Calculated properties

SiO2 on Si0.75Ge0.25(001) strained to Si, Si atom (bonded to 1 O at 1.74 Å, 1 Si at 2.33 Å and 1 Ge at 2.44 Å; 3.1 Å from the defect's centre; 0.8 Å into the amorphous SiO2 from the interface) at an O vacancy with added F (charge -1; 3.8 Å into the amorphous SiO2 from the interface) in a stack
functional: PBEsol ΔSCF on HSE06 geometries
remark: atoms' shifts narrowly missed their lab check; one small model of the interface; the alloy is an ordered stand-in; the frozen core made Si's shifts 12% too large in test molecules; includes this model's interface dipole
Si 2p binding energy minus its average over interior sites of the Si₀.₇₅Ge₀.₂₅ without the defect: -0.51 eV
initial-state (IS) core-level shift ΔEIS of Si 2p, with the mean binding energy inside the defect-free Si₀.₇₅Ge₀.₂₅ taken as zero: -0.79 eV
Si 2p CLS, final-state term (zero at the mean line inside defect-free Si₀.₇₅Ge₀.₂₅): 0.28 eV

a-In-Ga-Zn-O (In:Ga:Zn = 2:1:2) containing an H_i defect, 161-atom cell, configuration 1, Fermi energy at the conduction band edge, ½H₂ reference
functional: HISS
remark: a learned potential made the glass; not checked against measurements
defect formation energy at the lowest-energy site, q = +1: -0.69 eV
minimum E_form over sites (q = -1, non-hydride structures omitted at q = -1): 0.77 eV

the gas-phase reaction Ga(hfac)3 + H2O → Ga(OH)(hfac)2 + Hhfac, hfac: hexafluoroacetylacetonato
functional: transition-state theory on ωB97M(2)//PBE0-D3(BJ)
remark: not checked against measurements; the saddle lies below the separated products; the barrier from the reactants' complex may be much higher
common logarithm of the pseudo-unimolecular rate constant in s⁻¹ at 200 °C with the co-reactant at 100 Pa: -6.4
common logarithm of the pseudo-unimolecular rate constant in s⁻¹ at 300 °C with the co-reactant at 100 Pa: -4.9
common logarithm of the pseudo-unimolecular rate constant in s⁻¹ at 400 °C with the co-reactant at 100 Pa: -3.9

Au (Fm-3m), free-standing 1.17 nm thick (110) film, 8 atomic layers
functional: PBEsol on rescaled r2SCAN geometries
remark: this method missed its lab check on elements' work functions
work function Φ: 5.10 eV